{"formula": "gaseous SnS2", "case": "name: tin disulfide", "xc": "ωB97X-D3(BJ)", "central atom–ligand distance d(Sn–S) [angstrom]": 2.160, "bond angle ∠(S–Sn–S) [deg]": 180}